Simulation summary

[hybrid DFT (HSE06)] beta-trisilicon tetranitride, Sb_{N}, charge -3, spin 1/2, on the N site with 3 Si at a mean 1.74 Å, about C1 symmetry, nucleus: Sb with 3 Si at 2.39 to 2.69 Å, part of the defect and with the most spin (remark: this charge is never the stable one; the isotropic part lacks core polarization): ¹²¹Sb Fermi contact hyperfine constant = -130 MHz, anisotropic HFCC A_dip(¹²¹Sb) (with A∥ = A_iso + 2A_dip) = 271 MHz